First-principles data

Compound  Symmetry  System  Functional  Remark  Result
Al  Fm-3m  Co on Al's site  DFT (r2SCAN)  the same calculation in PBEsol missed its lab check  relaxation volume ΔV_rel -11.1 Å^3; strain derivative of the formation energy under tensile biaxial strain in the (111) plane 76 meV/%; formation energy change per unit tensile strain under [100] uniaxial stress 22 meV/%
diamond cubic Si  -  aluminum–gallium complex (Al_Si–Ga_Si), in its lowest form at each charge  DFT (r2SCAN)  the pair may not be bound  relaxation volume in charge state -2 with the Fermi level at the valence band maximum 7.8 Å^3; Ω_rel for q = -2 with EF at the conduction-band minimum 13.5 Å^3; strain derivative of the defect formation energy, dE_f/dε, for biaxial tension in the (001) plane, q = -2, EF at the VBM -60 meV/%; strain derivative of the defect formation energy for uniaxial stress along [110] (tensile strain positive), charge state -2, EF at the VBM, minimum over defect orientations -29 meV/%; maximum strain derivative of the defect formation energy over orientations, uniaxial tension along [110], charge state -2, Fermi level at the VBM -27 meV/%